{"compound": "tetragonal FeNi2", "space_group": "I4/mmm, tetragonal", "method": "SevenNet-l3i5 (machine-learned potential)", "cell volume per atom [Å³/atom]": 11.4}
{"compound": "tetragonal LiAgF2", "space_group": "I-42d, tetragonal", "system": "(1 1 0) slab, t_film = 9.2 Å", "method": "PBEsol", "CBM depth below vacuum [eV]": 4.48}
{"compound": "In2AlGaTe4", "space_group": "P3m1", "method": "HSE06@PBE", "theoretical bandgap energy [eV]": 0.93}
{"compound": "monoclinic In5P3As2", "space_group": "Cm, monoclinic", "system": "tin replacing phosphorus (Sn(P)) (site 1 of 3), dopant: Sn, 11.1%", "method": "PBEsol", "lattice parameter a [Å]": 14.12, "lattice parameter b [Å]": 4.251, "c [Å]": 10.37, "doped-site bond distance d_avg, averaged over the 4 nearest neighbours [Å]": 2.729, "relative variation of the volume per atom [%]": 1.967}